Compound; Space group; Case; Functional; Remark; Result
CS2 (carbon disulfide); P4_2/mnm, No. 136; at 2 gigapascals; r²SCAN+rVV10; doubtful; harmonic mean of the directional hole effective masses 0.752 m0
Be2SSe; I-42d, No. 122; -; TASK; -; harmonic mean of the directional hole effective masses 0.552 m0
PbMg2Se2Te; Immm, No. 71; uniaxial strain ∥ [001]: +2.25%; DFT-PBEsol; -; "harmonic mean of the directional hole effective masses 0.131 m0; strain energy Es 3.179 meV atom⁻¹; uniaxial stress (+ tensile, − compressive) 1.795 GPa"
ilmenite-type zinc metasilicate; R-3, No. 148; -; DFT (r2SCAN); doubtful; harmonic mean of the directional hole effective masses 2.161 m0